HfMnGa (space group P63/mmc) by r2SCAN meta-GGA => hafnium 5d density of states at the Fermi energy per eV per hafnium atom 0.55, manganese 3d density of states at the Fermi energy per eV per manganese atom 0.46, gallium 4s density of states at the Fermi energy per eV per gallium atom 0.007, gallium 4p density of states at the Fermi energy per eV per gallium atom 0.12
Zr4PtZn3 (space group Pmm2) by r2SCAN meta-GGA => zirconium 4d density of states at the Fermi energy per eV per zirconium atom 1.11, platinum 5d density of states at the Fermi energy per eV per platinum atom 0.22, zinc 3d density of states at the Fermi energy per eV per zinc atom 0.022
Fe2CoIr5 (space group I4/mmm) by r2SCAN meta-GGA => iron 3d density of states at the Fermi energy per eV per iron atom 0.57, cobalt 3d density of states at the Fermi energy per eV per cobalt atom 0.74, iridium 5d density of states at the Fermi energy per eV per iridium atom 0.95
Nd3Ag4Sn4 (space group Immm) by r2SCAN meta-GGA => neodymium 5d density of states at the Fermi energy per eV per neodymium atom 0.37, silver 4d density of states at the Fermi energy per eV per silver atom 0.038, tin 5s density of states at the Fermi energy per eV per tin atom 0.012, tin 5p density of states at the Fermi energy per eV per tin atom 0.19
Sc6ZrS8 (space group Fm-3m) by r2SCAN meta-GGA => scandium 3d density of states at the Fermi energy per eV per scandium atom 0.75, zirconium 4d density of states at the Fermi energy per eV per zirconium atom 1.63, sulfur 3p density of states at the Fermi energy per eV per sulfur atom 0.074
TiMnAl6 (space group P4/mmm) by r2SCAN meta-GGA => titanium 3d density of states at the Fermi energy per eV per titanium atom 0.83, manganese 3d density of states at the Fermi energy per eV per manganese atom 0.65, aluminum 3p density of states at the Fermi energy per eV per aluminum atom 0.086
Sc4PtZnGa2 (space group R-3m) by r2SCAN meta-GGA => scandium 3d density of states at the Fermi energy per eV per scandium atom 0.55, platinum 5d density of states at the Fermi energy per eV per platinum atom 0.30, zinc 3d density of states at the Fermi energy per eV per zinc atom 0.008, gallium 4s density of states at the Fermi energy per eV per gallium atom 0.029, gallium 4p density of states at the Fermi energy per eV per gallium atom 0.20
YSc2CuAl3Ge2 (space group Amm2) by r2SCAN meta-GGA => yttrium 4d density of states at the Fermi energy per eV per yttrium atom 0.58, scandium 3d density of states at the Fermi energy per eV per scandium atom 0.74, copper 3d density of states at the Fermi energy per eV per copper atom 0.14, aluminum 3p density of states at the Fermi energy per eV per aluminum atom 0.21, germanium 4s density of states at the Fermi energy per eV per germanium atom 0.021, germanium 4p density of states at the Fermi energy per eV per germanium atom 0.23
Pt15AgZn4 (space group P4/mmm) by r2SCAN meta-GGA => platinum 5d density of states at the Fermi energy per eV per platinum atom 0.87, silver 4d density of states at the Fermi energy per eV per silver atom 0.13, zinc 3d density of states at the Fermi energy per eV per zinc atom 0.016
Ru2FeGa (space group P4/mmm) by r2SCAN meta-GGA => ruthenium 4d density of states at the Fermi energy per eV per ruthenium atom 1.15, iron 3d density of states at the Fermi energy per eV per iron atom 0.49, gallium 4s density of states at the Fermi energy per eV per gallium atom 0.027, gallium 4p density of states at the Fermi energy per eV per gallium atom 0.10
Mg5Au3Sn (space group P63/mcm) by r2SCAN meta-GGA => gold 5d density of states at the Fermi energy per eV per gold atom 0.037, tin 5s density of states at the Fermi energy per eV per tin atom 0.075, tin 5p density of states at the Fermi energy per eV per tin atom 0.31
Zr5AlSn3 (space group P63/mcm) by r2SCAN meta-GGA => zirconium 4d density of states at the Fermi energy per eV per zirconium atom 0.93, aluminum 3p density of states at the Fermi energy per eV per aluminum atom 0.34, tin 5s density of states at the Fermi energy per eV per tin atom 0.008, tin 5p density of states at the Fermi energy per eV per tin atom 0.15
Y4BiN3 (space group P63/mmc) by r2SCAN meta-GGA => yttrium 4d density of states at the Fermi energy per eV per yttrium atom 0.39, bismuth 6s density of states at the Fermi energy per eV per bismuth atom 0.012, bismuth 6p density of states at the Fermi energy per eV per bismuth atom 0.43, nitrogen 2p density of states at the Fermi energy per eV per nitrogen atom 0.043
Ca2ScRh4Sb3 (space group P-4m2) by r2SCAN meta-GGA => calcium 3d density of states at the Fermi energy per eV per calcium atom 0.33, scandium 3d density of states at the Fermi energy per eV per scandium atom 0.60, rhodium 4d density of states at the Fermi energy per eV per rhodium atom 0.51, antimony 5s density of states at the Fermi energy per eV per antimony atom 0.028, antimony 5p density of states at the Fermi energy per eV per antimony atom 0.43
Y3Au2Sn4 (space group C2/m) by r2SCAN meta-GGA => yttrium 4d density of states at the Fermi energy per eV per yttrium atom 0.75, gold 5d density of states at the Fermi energy per eV per gold atom 0.065, tin 5s density of states at the Fermi energy per eV per tin atom 0.028, tin 5p density of states at the Fermi energy per eV per tin atom 0.20
ScPdGa5 (space group P4/mmm) by r2SCAN meta-GGA => scandium 3d density of states at the Fermi energy per eV per scandium atom 0.51, palladium 4d density of states at the Fermi energy per eV per palladium atom 0.17, gallium 4s density of states at the Fermi energy per eV per gallium atom 0.095, gallium 4p density of states at the Fermi energy per eV per gallium atom 0.20
La2LuS3 (space group P-3m1) by r2SCAN meta-GGA => lanthanum 5d density of states at the Fermi energy per eV per lanthanum atom 0.77, lanthanum 4f density of states at the Fermi energy per eV per lanthanum atom 0.20, lutetium 5d density of states at the Fermi energy per eV per lutetium atom 0.53, lutetium 4f density of states at the Fermi energy per eV per lutetium atom 0.002, sulfur 3p density of states at the Fermi energy per eV per sulfur atom 0.063
Mg2Pd5 (space group C2/c) by r2SCAN meta-GGA => palladium 4d density of states at the Fermi energy per eV per palladium atom 0.32
Ti2Pd2Au (space group Cmcm) by r2SCAN meta-GGA => titanium 3d density of states at the Fermi energy per eV per titanium atom 1.19, palladium 4d density of states at the Fermi energy per eV per palladium atom 0.13, gold 5d density of states at the Fermi energy per eV per gold atom 0.20
La2Pd4InSn3 (space group P-4m2) by r2SCAN meta-GGA => lanthanum 5d density of states at the Fermi energy per eV per lanthanum atom 0.92, lanthanum 4f density of states at the Fermi energy per eV per lanthanum atom 0.094, palladium 4d density of states at the Fermi energy per eV per palladium atom 0.27, indium 5s density of states at the Fermi energy per eV per indium atom 0.042, indium 5p density of states at the Fermi energy per eV per indium atom 0.51, tin 5s density of states at the Fermi energy per eV per tin atom 0.035
Ca2Rh4ZnGa3 (space group P-4m2) by r2SCAN meta-GGA => calcium 3d density of states at the Fermi energy per eV per calcium atom 0.16, rhodium 4d density of states at the Fermi energy per eV per rhodium atom 0.33, zinc 3d density of states at the Fermi energy per eV per zinc atom 0.011, gallium 4s density of states at the Fermi energy per eV per gallium atom 0.058, gallium 4p density of states at the Fermi energy per eV per gallium atom 0.31
Ni6SnTe2 (space group I4mm) by r2SCAN meta-GGA => nickel 3d density of states at the Fermi energy per eV per nickel atom 0.59, tin 5s density of states at the Fermi energy per eV per tin atom 0.026, tin 5p density of states at the Fermi energy per eV per tin atom 0.27, tellurium 5s density of states at the Fermi energy per eV per tellurium atom 0.027, tellurium 5p density of states at the Fermi energy per eV per tellurium atom 0.41
Fe4CoAl (space group P4/mmm) by r2SCAN meta-GGA => iron 3d density of states at the Fermi energy per eV per iron atom 0.60, cobalt 3d density of states at the Fermi energy per eV per cobalt atom 0.45, aluminum 3p density of states at the Fermi energy per eV per aluminum atom 0.19
Ca2IrPd3Ga4 (space group P-4m2) by r2SCAN meta-GGA => calcium 3d density of states at the Fermi energy per eV per calcium atom 0.33, iridium 5d density of states at the Fermi energy per eV per iridium atom 0.32, palladium 4d density of states at the Fermi energy per eV per palladium atom 0.17, gallium 4s density of states at the Fermi energy per eV per gallium atom 0.060, gallium 4p density of states at the Fermi energy per eV per gallium atom 0.45